DFT results

With r2SCAN, we obtain for niobium incorporated on the aluminum sublattice (Nb_Al) in 2H-aluminium nitride a nearest-neighbor Nb-N distance (charge state +1) of 1.97 angstrom, an off-center distance of the Nb dopant, charge state +1 of 0.16 angstrom, a nearest-neighbor Nb-N distance (charge state 0) of 2.07 angstrom, an off-center distance of the Nb dopant, charge state 0 of 0.27 angstrom, a nearest-neighbor Nb-N distance (charge state -1) of 2.09 angstrom and an off-center distance of the Nb dopant, charge state -1 of 0.24 angstrom.